{"compound": "aluminium chloride", "space_group": "C2/m", "method": "hybrid DFT (HSE06)", "calculated band gap [eV]": 6.58}
{"compound": "chalcopyrite CdSnP2", "space_group": "I-42d", "method": "hybrid DFT (HSE06)", "calculated band gap [eV]": 1.14, "expt.": "band gap 1.14 eV"}
{"compound": "Hg2CdTe3", "space_group": "Cc", "method": "HSE06 with spin-orbit coupling", "calculated band gap [eV]": 0.17}
{"compound": "CdCsP", "space_group": "P4/nmm", "system": "start: r²SCAN", "method": "GW (G₀W₀@r2SCAN)", "calculated band gap [eV]": 1.20}
{"compound": "Pb3NaCl7", "space_group": "Cmcm", "method": "r2SCAN+rVV10", "calculated band gap [eV]": 3.72}
{"compound": "Rh7Zr4Ge6", "space_group": "Im-3m", "method": "DFT (r2SCAN)", "calculated band gap [eV]": 0.00}
{"compound": "mercury(II) hydroxide fluoride", "space_group": "P212121", "method": "r2SCAN+rVV10", "calculated band gap [eV]": 1.57}
{"compound": "HgMg2F6", "space_group": "P42/mnm", "method": "r2SCAN+rVV10", "calculated band gap [eV]": 3.36}
{"compound": "CoSi15C8N32", "space_group": "P1", "method": "hybrid DFT (HSE06)", "calculated band gap [eV]": 1.53}
{"compound": "ordered PbHf0.5Ti0.5O3", "space_group": "I4mm", "method": "DD-r2SCANH with spin-orbit coupling", "calculated band gap [eV]": 3.57}
{"compound": "MgAl2SiN4", "space_group": "I-42m", "method": "hybrid DFT (HSE06)", "calculated band gap [eV]": 4.49}
{"compound": "double perovskite barium magnesium tungstate", "space_group": "Fm-3m", "method": "hybrid DFT (HSE06)", "calculated band gap [eV]": 4.35}
{"compound": "Cd2PdDy", "space_group": "Cmcm", "method": "DFT (r2SCAN)", "remark": "4f levels left out", "calculated band gap [eV]": 0.00}
{"compound": "PrCsSe2", "space_group": "R-3m", "method": "r2SCAN+rVV10", "remark": "4f levels left out", "calculated band gap [eV]": 2.09}
{"compound": "AgAlP2Se6", "space_group": "C2", "method": "hybrid DFT (HSE06)", "calculated band gap [eV]": 2.02, "expt.": "AgAlP2Se6 (monoclinic): band gap 2.42 eV"}
{"compound": "SrSn2O3", "space_group": "Pcca", "method": "DD-r2SCANH with spin-orbit coupling", "calculated band gap [eV]": 3.61}
{"compound": "InBi3Te6", "space_group": "R3m", "method": "r2SCAN+rVV10", "remark": "without spin-orbit coupling", "calculated band gap [eV]": 0.27}
{"compound": "Mg2ZnTe3", "space_group": "Cc", "method": "hybrid DFT (HSE06)", "calculated band gap [eV]": 2.87}
{"compound": "U2K3O7", "space_group": "I4/mmm", "method": "DFT (r2SCAN)", "calculated band gap [eV]": 0.00}
{"compound": "BaGaBO3F2", "space_group": "P63/m", "method": "TASK", "calculated band gap [eV]": 7.36}
{"compound": "CuTa2S4", "space_group": "Pmn21", "method": "optB86b-vdW", "calculated band gap [eV]": 0.00}
{"compound": "MgCaTe2O8", "space_group": "P2/c", "method": "hybrid DFT (HSE06)", "calculated band gap [eV]": 4.06}
{"compound": "sodium hexafluoroscandate", "space_group": "R3", "method": "DD-r2SCANH", "calculated band gap [eV]": 13.33}
{"compound": "GaMg16Ba2", "space_group": "R3m", "method": "DFT (r2SCAN)", "calculated band gap [eV]": 0.00}
{"compound": "tin monoxide", "space_group": "Cmce", "method": "HSE06+D3", "calculated band gap [eV]": 1.87, "expt.": "SnO (P4/nmm): band gap 0.7 eV (indirect, approximate)"}
{"compound": "Sr3Al2O6", "space_group": "R-3m", "method": "hybrid DFT (HSE06)", "calculated band gap [eV]": 4.91, "expt.": "Sr3Al2O6 (Pa-3): band gap 6.3 eV"}
{"compound": "half-Heusler TiPtGe", "space_group": "F-43m", "system": "start: r²SCAN", "method": "GW (G₀W₀@r2SCAN)", "calculated band gap [eV]": 1.19}
{"compound": "TiGeO4", "space_group": "Cmmm", "method": "an optimally tuned hybrid with spin-orbit coupling", "calculated band gap [eV]": 3.33}
{"compound": "NbHTe2", "space_group": "R3m", "method": "optB86b-vdW", "calculated band gap [eV]": 0.84}
{"compound": "La3YO6", "space_group": "Ia-3", "method": "hybrid DFT (HSE06)", "calculated band gap [eV]": 4.52}
{"compound": "FeVH", "space_group": "Pmma", "method": "hybrid DFT (HSE06)", "calculated band gap [eV]": 0.00}
{"compound": "Zr7O11N2", "space_group": "P1", "method": "DFT (r2SCAN)", "calculated band gap [eV]": 3.64}